Q: What does DFT-r2SCAN give for Ca4AgInN2 (Amm2)?
A: The real part of the dielectric function at 633 nm is 3.7 and the ε″(633 nm) is 8.9.

Task: estimate the r2SCAN + spin-orbit coupling result for GeAsS (Pnna).
Answer: r²SCAN bandgap including SOC 2.11 eV

Task: estimate the r2SCAN+rVV10 shifted to the HSE06 gap result for Ag2BaTe2 (P-3m1, trigonal).
Answer: refractive index extrapolated to infinite wavelength 2.80, electronic part of the relative permittivity (εel) 7.86, index of refraction at 589 nm 3.29, zero-frequency electronic birefringence Δn(0) 0.049, birefringence at 589 nm 0.071 and lowest photon energy with direct absorption coefficient α_dir ≥ 1 μm⁻¹ 1.89 eV

Task: estimate the DFT-r2SCAN result for Y2Ni2Zn15 (R-3m).
Answer: intraband plasma frequency 3.85 eV, rms band velocity at the Fermi level 4.51 ×10⁵ m/s, interconnect figure of merit ρλ 16.4 ×10⁻¹⁶ Ω m², minimum unscreened plasma frequency 3.41 eV, maximum plasma frequency 4.60 eV and product of resistivity and electron mean free path along the most favourable axis 11.9 ×10⁻¹⁶ Ω m²

Task: estimate the r2SCAN+U+rVV10 result for CrBaCsCl6 (P312, trigonal).
Answer: EFG tensor eigenvalue Vzz for Cs -2.68 ×10²¹ V/m², asymmetry parameter η of the Cs EFG tensor 0.00, Cs quadrupolar coupling constant CQ (absolute value) 0.222 MHz, highest NQR transition frequency for Cs 0.048 MHz, EFG tensor eigenvalue Vzz for Ba 10.7 ×10²¹ V/m² and asymmetry parameter η of the Ba EFG tensor 0.00

Q: What does DFT-HSE06 give for BiPbFrCl6 (P312, trigonal)?
A: The computed minimum vertical gap between the valence and conduction bands is 4.49 eV, the computed band gap including spin-orbit coupling is 3.58 eV and the computed direct gap Eg,dir with spin-orbit coupling included is 3.60 eV.

Q: What does DFT-r2SCAN give for InAgIrLa2 (P21/m, monoclinic)?
A: The real part of the dielectric function at 633 nm is 0.59 and the ε″(633 nm) is 16.

Task: estimate the DFT-r2SCAN result for TiZr3O (Pm-3m, cubic).
Answer: mean Zr Bader volume 20.2 Å3, mean Ti Bader volume 18.9 Å3 and mean O Bader volume 10.1 Å3